According to HSE06 hybrid DFT, Ru at the C position (Ru_C) in beta-SiC has a shortest Ru–Si bond length, q = +2 of 2.20 Å, an off-center displacement of Ru (charge state +2) of 0.93 Å, a shortest Ru–Si bond length, q = +1 of 2.15 Å, an off-center displacement of Ru (charge state +1) of 0.99 Å, a shortest Ru–Si bond length, q = 0 of 2.16 Å and an off-center displacement of Ru (charge state 0) of 0.00 Å.